formula & system & functional & remark & infrared intensity (per cell, field normal to the surface) [km/mol] \\
\hline
α-cristobalite SiO2(101) with 4.9 single silanols per nm² & band of the antisymmetric Hf-O stretch of O bonded to C and Hf (one mode per cell) at the reacting site after the step O-Hf(OMe)3* → O-HfH(OMe)2* + H2C=O (earlier: Hf(OMe)4 monomer binds at O-H and loses OMe as MeOH), 1.6 nm² cell & rev-vdW-DF2 & not checked against measurements; the product may have lower forms; less sure, as it couples to atoms that were held & 2.8 \\